formula; space group; case; functional; result
ZrRuCoSi2; I-4m2; -; PBEsol; volume 14.3 Å³/atom
Ga2NP; Pmc2_1; -; PET-OMat-S (machine-learned potential); "mean lattice thermal conductivity at 300 K 47.11 W/(m K); mean lattice thermal conductivity at 300 K with a single isotope of each element 48.53 W/(m K)"
2H-SiC; P63mc; -0.75% biaxial strain in the (10-10) plane; PBEsol; "energy relative to the unstrained cell 2.070 meV/atom; mean in-plane stress, positive in tension -4.248 GPa"
NbP (niobium phosphide); P-6m2; -; LDA; volume 15.3 Å³/atom